PET-OMAD-S (machine-learned potential) gives Sc6Ge2PTe3 [C2/m] a mean atomic volume of 22.1 Å³/atom.
hybrid DFT (HSE06) predicts that NaBiHf2O6 [No. 12] has a computed largest gap near EF of 4.327 eV and a computed electronic gap between occupied and empty levels of 4.327 eV.
hybrid DFT (HSE06) predicts that the (010) surface of InAl2N3 [Imm2] (14.6 Å film) has a surface energy per unit area of 2.30 J m-2.
hybrid DFT (HSE06) predicts that Be6NiO8 [No. 225] has a mean atomic volume of 6.6 Å³/atom.
DFT (r2SCAN) predicts that a (110)-oriented Fe2CoPtNi2 surface [No. 99] (thickness t = 7.3 Å) has a density of electronic states g(E) within roughly 0.2 eV on either side of the Fermi level of 0.913 states/eV per atom, a spin polarization around the Fermi energy of -59.27 % and a largest atomic spin magnetic moment of 3.208 Bohr magnetons.
DFT (r2SCAN) predicts that the (11-20) surface of FePt3Ni3 [R3m] (4.0 Å film) has a surface energy per unit area of 2.14 J m-2.
HSE06+D3(BJ) gives an isolated sheet of uranyl metaborate [No. 5] (2 layers thick) a computed Eg (direct) of 4.861 eV.
r²SCAN+D3(BJ) predicts that BiTe2 [No. 12] has a formation energy per atom of -0.17 eV atom⁻¹.